optB88-vdW on rev-vdW-DF2 geometries gives an ordered monolayer of the alcohol C4H10O (R-OH → RO* + ½ H2, R = butyl) on bare Cu(111) (remark: not checked against measurements; a small difference, which magnifies errors) an energy change per molecule added on taking the packing density from 3.64 to 4.55 per nm² (negative if energy is released) of -0.6 eV and an energy change per molecule added on taking the packing density from 4.55 to 5.21 per nm² (negative if energy is released) of -0.1 eV.